DFT results

1. KNa₂Ag₃P₂ in No. 166: DFT-HSE06 calculated minimum direct band gap 1.24 eV
2. CuAlSn2P4 in I-4: DFT-HSE06 calculated minimum direct band gap 1.52 eV, calculated band gap with SOC 1.47 eV
3. Pt₂TeCl₂ in No. 72: DFT-HSE06 calculated minimum direct band gap 2.01 eV
4. alpha-Na₂UO₄: DFT-HSE06 calculated minimum direct band gap 3.87 eV